Computed values

With r2SCAN, we obtain for orthorhombic TaCuAgRbTe$_{4}$ (space group No. 40) a crystallographic density D$_{x}$ of 5.77 g/cm^3, a signed distance to the hull of all other phases (positive above) of 0 meV per atom and a crystal binding energy relative to isolated atoms of 3.62 eV atom⁻¹. With r²SCAN+rVV10, we obtain for cubic GaIn$_{2}$O$_{4}$ (space group No. 227) a crystallographic density D$_{x}$ of 6.70 g/cm^3, a signed distance to the hull of all other phases (positive above) of 213 meV per atom, a crystal binding energy relative to isolated atoms of 4.51 eV atom⁻¹ and a Fermi-level density of states of 0.19 per eV per atom. With r2SCAN, we obtain for Al8Ti3N12 (space group Cm) a crystallographic density D$_{x}$ of 3.54 g/cm^3 and a crystal binding energy relative to isolated atoms of 5.88 eV atom⁻¹. When Ac2O3 (hexagonal La2O3 type, P-3m1) is measured, the density is 9.19 g/cm³ (X-ray diffraction). With PBEsol, we obtain for monoclinic Ac$_{2}$O$_{3}$ (space group No. 12) a crystallographic density D$_{x}$ of 9.24 g/cm^3 and a signed distance to the hull of all other phases (positive above) of 30 meV per atom.